Calculated properties

LaCu2In2 [C2/m, monoclinic] | DFT-r2SCAN | unscreened intraband plasma energy 4.42 eV | lowest principal unscreened plasma frequency 4.08 eV | lowest plasmon excitation energy 12.27 eV | plasmonic quality factor −ε1/ε2 at 633 nm 0.12 | solar-weighted absorptance of an optically thick sample 41 % | visible light transmission (VLT) through a 10 nm film 26 %
YbGa [Pm-3m, cubic] | DFT-r2SCAN | unscreened intraband plasma energy 4.66 eV | lowest plasmon excitation energy 12.59 eV | solar-weighted absorptance of an optically thick sample 38 % | visible light transmission (VLT) through a 10 nm film 22 % | absorptive part ε2 of the interband dielectric function averaged from 800 to 2500 nm 39
Sc2Pd3Cu3 [Pmmm] | DFT-r2SCAN | unscreened intraband plasma energy 3.82 eV | lowest principal unscreened plasma frequency 3.15 eV | lowest plasmon excitation energy 11.54 eV | solar-weighted absorptance of an optically thick sample 43 % | visible light transmission (VLT) through a 10 nm film 19 % | bandwidth of hyperbolic dispersion 0.00 eV
Sr2Au4ZnGa3 [P-4m2, tetragonal] | DFT-r2SCAN | unscreened intraband plasma energy 5.04 eV | lowest principal unscreened plasma frequency 4.41 eV | lowest plasmon excitation energy 11.50 eV | plasmonic quality factor −ε1/ε2 at 633 nm 0.53 | solar-weighted absorptance of an optically thick sample 31 % | visible light transmission (VLT) through a 10 nm film 24 %